DFT results

| formula | system | method | remark | result |
|---|---|---|---|---|
| CO adsorbed on Al-terminated RuAl(100) precovered with 11.2 CO per nm² | 1.07 nm² cell | rev-vdW-DF2 | this method missed its lab check on clean surfaces | adsorption energy E_ads (negative = bound) -0.07 eV |
| AlI3 adsorbed on Al-terminated Al3Ta(110) with 17.2 × 10¹⁴ atoms/cm² of predeposited Al | 1.4 nm² cell | optB88-vdW//rev-vdW-DF2 | the same calculation in rev-vdW-DF2 missed its lab check on clean surfaces | adsorption energy E_ads (negative = bound) -1.66 eV; adsorption energy difference from the bare surface (positive if weaker) 0.94 eV |
| CO adsorbate on fluorinated anatase TiO2(001), σ(terminal F) = 4.7 nm⁻² | coverage 0.78 per nm², intact | r²SCAN+rVV10 | not checked against measurements; the real surface's reconstruction is left out | adsorption energy (negative if bound) -0.28 eV |
| B2H6 adsorbed on bare rutile SnO2(110) | coverage 0.78 per nm², intact | ωB97M-V//r²SCAN+rVV10 | not checked against measurements; depends on the slab's thickness; at best metastable, as a reacted form is lower in r2SCAN+rVV10 | adsorption energy (negative if bound) -0.86 eV |
| CF2 adsorbate on chlorinated α-Al2O3(0001) with σ(terminal Cl) = 5.1 nm⁻² and σ(bridging OH) = 5.1 nm⁻² | coverage 0.73 per nm², intact | ωB97M-V//r²SCAN+rVV10 | not checked against measurements; at best metastable, as a reacted form is lower in r2SCAN+rVV10; a bond of the surface opens | adsorption energy (negative if bound) -0.58 eV |
| CH3 adsorbate on Rh(211) with an existing adlayer of 1.7 C5H4Me per nm² | 1.78 nm² cell | r²SCAN+rVV10//rev-vdW-DF2 | the same calculation in rev-vdW-DF2 missed its lab check on clean surfaces; the layer has a lower arrangement that the search missed; the slab's lower magnetic state isn't used | adsorption energy E_ads (negative = bound) -2.41 eV |
| Hdmap adsorbed on Al-terminated NiAl(100) | Hdmap: 1-dimethylamino-2-propanol | RPBE//rev-vdW-DF2 | the same calculation in rev-vdW-DF2 missed its lab check | adsorption energy E_ads (negative = bound) -0.33 eV; formation energy (gas-phase reference states: CH4, H2O, NH3, H2) 5.30 eV |
| PH3 adsorbed on Al/Cu-terminated θ-CuAl2(101) | - | optB88-vdW//rev-vdW-DF2 | the same calculation in rev-vdW-DF2 missed its lab check | adsorption energy E_ads (negative = bound) -0.57 eV |
| aniline adsorbed on α-quartz SiO2(10-10) with 7.6 vicinal silanols per nm² | coverage 0.76 per nm², intact | rev-vdW-DF2//r²SCAN+rVV10 | the same calculation in r2SCAN+rVV10 missed its lab check | adsorption energy (negative if bound) -0.73 eV |
| MoH2Cp2 adsorbed on Mo(321) precovered with 10.8 NH per nm² | 1.67 nm² cell | r²SCAN+rVV10//rev-vdW-DF2 | the same calculation in rev-vdW-DF2 missed its lab check on clean surfaces; a pose with a barely broken bond is lower; an adsorbed state may be short-lived | adsorption energy E_ads (negative = bound) -0.60 eV |
| Hf(CH3O)(MeCp)2(CH3) adsorbed on Si-terminated HfSi(210) (axes b < c < a) | - | optB88-vdW//rev-vdW-DF2 | the same calculation in rev-vdW-DF2 missed its lab check | adsorption energy E_ads (negative = bound) -2.05 eV; formation energy relative to Hf(s), CH4(g), H2O(g) and H2(g) 8.98 eV |
| RuF5 adsorbed on Ru/Si-terminated CsCl-type RuSi(110) precovered with 16.5 Ru per nm² | 0.97 nm² cell | rev-vdW-DF2 | this method missed its lab check on clean surfaces; the program warned about an electronic state; it may split as it lands | adsorption energy E_ads (negative = bound) -5.30 eV |